rock-salt PbSe (#225) by HSE03 => calculated smallest direct gap 0.549 eV [measured: smallest direct gap 0.29 eV (rocksalt, 300 K, direct)]